Computed values

Hf2CoSn (P21/m), (010) surface, 7.2 Å film by HSEsol+SOC → E_vac − E_F 4.03 eV
ScCoIn5 (P4/mmm), Fe substituting for Co, 1 in 4 by DFT-PBEsol → density of states within about 0.4 eV of the Fermi energy 0.451 states/eV per atom, degree of spin polarisation around E_F -6.94 %, total spin magnetic moment of the cell 0.405 Bohr magnetons, highest spin moment of any atom 0.748 Bohr magnetons
ordered Ta1.5Nb0.5SnO6 (P1) by MACE-MPA-0 (machine-learned potential) → bulk modulus B_0 96 GPa
Si8GeCSn6 (Cm) by optB88-vdW → calculated energy band gap 0.00 eV
RbTlZn2Sb2 (P-3m1), (11-20) surface plane, 9.0 Å thick film by DFT (LDA) → IP 3.98 eV
Mg3RhCu2, slab cut parallel to the (110) plane, ≈9 Å thick, Mg → Zn substitution at the outermost Mg sites by DFT-PBEsol (remark: doubtful) → density of states within about 0.2 eV of the Fermi energy 0.527 states/eV per atom
LaNiSiN (P4/nmm), (100) surface plane, 3.8 Å thick film by BEEF-vdW (remark: doubtful: it includes the strain energy of another functional's geometry) → surface energy per unit area 1.34 J/m2
Pt2ZnGa2 (P-3m1), Ag atom occupying a Pt lattice site, 8.33% Ag doping by DFT-r2SCAN → length of lattice vector a 4.266 Å, unit-cell parameter c 5.170 Å, avg. dopant–NN distance (11 neighbors) 2.771 Å, volume change per atom 0.872 %
monoclinic vanadium(IV) telluride by rMS-RPBEl → density of states within about 0.4 eV of the Fermi energy 0.595 states/eV per atom
Ag8As (I4/mmm), Au substituting for Ag (next to 10 Ag and 2 As), 1 in 24 by WC (remark: doubtful: it includes the strain energy of another functional's geometry) → ΔE_sub -0.08 eV
V2IrC (P6_3/mmc), (11-20) surface plane, 7.1 Å thick film by DFT-r2SCAN → calculated energy band gap 0.00 eV
CaSc4Pd5, slab cut parallel to the (110) plane, film thickness ~9 Å, plane indexed on the ordered lattice by mBEEF → density of states within about 0.2 eV of the Fermi energy 0.588 states/eV per atom
lutetium(III) fluoride (Pm-3m) by vdW-DF-C09 → calculated widest gap in the density of states around E_F 6.388 eV, calculated occupied-unoccupied gap 6.388 eV
CaCu2In (Pmma), neutral In vacancy, 32-atom supercell by DFT-HSE06 → density of states within about 0.4 eV of the Fermi energy 0.339 states/eV per atom
zinc telluride (Pmmn), (010) surface plane, 6.6 Å thick film by HSEsol → calculated min. direct gap 2.515 eV; vs experimental value: bulk ZnTe (F-43m): band gap = 2.26 eV (298 K)
Pb3CdSeTe3 (Pmmm), neutral Pb vacancy (site 2 of 2), 32-atom supercell by DFT-HSE06 (remark: doubtful: the moment doesn't fit the electron count, so bands are partly filled on this k-mesh) → calculated occupied-unoccupied gap 0.000 eV, total spin magnetic moment of the cell 1.5 Bohr magnetons, highest spin moment of any atom 0.179 Bohr magnetons
RbGdSe2 (R-3m) by DFT-r2SCAN → highest spin moment of any atom 7.023 Bohr magnetons
LiSrBi (Pnma), (100) surface plane, 4.0 Å thick film by DFT-PBEsol → IP 2.77 eV
Hg2InSe (C2/m), (010) surface plane, 10.2 Å thick film by N12 → calculated min. direct gap 0.299 eV
KZnP, slab cut parallel to the (11-20) plane, approximately 10 Å thick, indexed in the ordered unit cell, with Cs on the outermost K sites by HISS → calculated min. direct gap 2.143 eV
MnPt3Cu (Cmcm), (001) surface plane, 3.9 Å thick film by DFT-HSE06 (remark: not the ground state; doubtful: it includes the strain energy of another functional's geometry) → surface energy per unit area 1.93 J/m2
zinc-blende mercury(II) selenide (F-43m), B atom occupying a Hg lattice site, 6.25% B doping by DFT-r2SCAN → calculated occupied-unoccupied gap 0.000 eV
RhZnSn (F-43m) by DFT-PBEsol (remark: without LO-TO splitting) → top zone-centre optical mode 194 cm^-1
Ca3Cu4 (R-3), Au atom occupying a Cu lattice site (site 1 of 3), sublattice concentration 1/16 by MACE-MPA-0 (machine-learned potential) → ΔE_sub -1.31 eV
CsYLuBr7 (Amm2) by DFT (LDA) (remark: doubtful: it includes the strain energy of another functional's geometry) → CsY2Br7–CsLu2Br7 mixing energy (Cmmm endmembers as reference) 1.126 meV/atom
wurtz-stannite MgCu2SiSe4, Ag atom occupying a Cu lattice site, sublattice concentration 1/8 by optB86b-vdW → calculated widest gap in the density of states around E_F 0.874 eV, calculated occupied-unoccupied gap 0.874 eV
TiMo2NbSe8 (Pmm2), neutral Se vacancy (next to 2 Mo and 1 Ti), 24-atom supercell, elemental reference states by DFT-HSE06 (remark: doubtful: it includes the strain energy of another functional's geometry) → formation energy 2.08 eV
4H(b)-tantalum(IV) selenide, Cl atom occupying a Se lattice site (site 1 of 2), sublattice concentration 1/24 by HSE06+D3(BJ) → density of states within about 0.4 eV of the Fermi energy 0.450 states/eV per atom
KIn2ClBr2 (I4/mmm), neutral Br vacancy, 30-atom supercell, elemental reference states by vdW-DF3-opt2 (remark: doubtful: it includes the strain energy of another functional's geometry) → formation energy 3.15 eV
Y5Se5S2 (C2/m), P atom occupying a S lattice site, sublattice concentration 1/6 by DFT-r2SCAN → length of lattice vector a 13.22 Å, b lattice parameter 3.962 Å, unit-cell parameter c 11.96 Å, avg. dopant–NN distance (4 neighbors) 2.695 Å, volume change per atom 0.532 %
2H-niobium(IV) selenide, Sc atom occupying a Nb lattice site, 12.5% Sc doping by HSE12s (remark: doubtful: the cells may differ in a second way, such as a distortion that only some of them made, so their differences needn't come from the stated change) → density of states within about 0.4 eV of the Fermi energy 0.344 states/eV per atom
MoRh4Pt4 (I4/mmm), neutral antisite Rh on the Pt sublattice, 27-atom supercell by r2SCAN+SOC → density of states within about 0.4 eV of the Fermi energy 0.943 states/eV per atom